Calculated properties

When CdAl2Te2Se2 in P1 is calculated with r2SCAN+rVV10 shifted to the HSE06 gap, the calculated onset above band gap is 0.20 eV, the onset of direct absorption at 10 per μm is 3.44 eV, the direct absorption at 589 nm is 0.00 per μm and the efficiency of an ideal solar cell 0.5 μm thick by direct absorption is 6.9 %.

We ran r2SCAN+rVV10 shifted to the HSE06 gap on Rb2BaPa2S7 in No. 139 and found that its refractive index at 589 nm (across c) is 2.59 and its refractive index at 589 nm (along c) is 2.61.

We ran DFT-r2SCAN on SrScCu10 in Pmmm and found that its volume is 14.7 Å³ per atom.

We ran DFT-r2SCAN on triclinic CaHPO4 in No. 1 and found that its bulk modulus is 80 GPa.

We ran r2SCAN+rVV10 on K6Te2Se in No. 71 and found that its volume is 42.0 Å³ per atom.

We ran DFT-r2SCAN on GdOs2Si2 in No. 139 and found that its states at the Fermi level is 0.54 per eV per atom.

We ran DFT-HSE06 on ScTe2 in No. 63 and found that its calculated band gap with spin-orbit coupling is 0.00 eV.

We ran DFT-r2SCAN on Ti3Co2Si3 in No. 63 (remark: metallic, and in good metals electrons carry most of the heat) and found that its bulk over shear modulus is 1.70, its longitudinal sound speed is 7.58 km/s, its transverse sound speed is 4.35 km/s, its mean sound speed is 4.83 km/s, its Debye temperature is 605 K and its minimum lattice thermal conductivity is 1.6 W/(m K).